crystal  system  method  remark  (+4/+3) charge transition level above the a-InGa$_{3}$Zn$_{2}$O$_{8}$ VBM [eV]  (+2/0) charge transition level above the a-InGa$_{3}$Zn$_{2}$O$_{8}$ VBM [eV]
an O vacancy with added S near the interface of amorphous Al2O3 on amorphous InGa3Zn2O8  0.7 Å into the amorphous Al2O3 from interface 1  DFT-HSE06  one site in one model; the glass itself may hold the carrier; includes a wider rearrangement of the stack; an unsure charge correction; its depth differs with its charge; this method missed its lab check  0.98  2.84